With rev-vdW-DF2, we obtain for monoclinic NbWS₄ [Cm, #8] (+1.8% shear strain between [001] and [010]) a density of states within about 0.2 eV of the Fermi energy of 0.455 states/eV per atom.
With RPBE, we obtain for orthorhombic ScTaNb₂Mn₂ [Imm2, #44] (-3% biaxial strain in the (001) plane, other dimensions held) a density of states within about 0.2 eV of the Fermi energy of 0.686 states/eV per atom.
With DFT-PBE, we obtain for La2VMoN4 [P-6m2] (on the lattice of La2TiMoN4) a density of states within about 0.2 eV of the Fermi energy of 0.426 states/eV per atom.
With DFT-PBE, we obtain for tetragonal PdCoSi₄ [P4/mmm, #123] (+2.25% biaxial strain in the (001) plane) a density of states within about 0.2 eV of the Fermi energy of 0.228 states/eV per atom, a strain energy of 5.251 meV/atom and a half-trace of the in-plane stress tensor (compression negative) of 2.405 GPa.
Calculations on orthorhombic MgPdF₄ [Cmmm, #65] with PW91 yield a density of states within about 0.2 eV of the Fermi energy of 0.888 states/eV per atom.
Calculations on trigonal CdSiCSe [P3m1, #156] (on the lattice of CdSiCS) with DFT-PBEsol yield a density of states within about 0.2 eV of the Fermi energy of 0.330 states/eV per atom and an average Fermi velocity of 3.688 10⁵ m/s.
Calculations on RuCoAl2 [P4/mmm] with DFT (LDA) yield a density of states within about 0.2 eV of the Fermi energy of 0.572 states/eV per atom, an average Fermi velocity of 3.749 10⁵ m/s, a Hill-averaged shear modulus GH of 121.1 GPa, a Young's modulus (Voigt–Reuss–Hill average) of 305.9 GPa, a second-order elastic constant C11 of 337.2 GPa and a second-order elastic constant C12 of 146.2 GPa.
With DFT (LDA), we obtain for tetragonal BaAl₄ [I4/mmm, #139] (at 2 GPa) a density of states within about 0.2 eV of the Fermi energy of 0.268 states/eV per atom.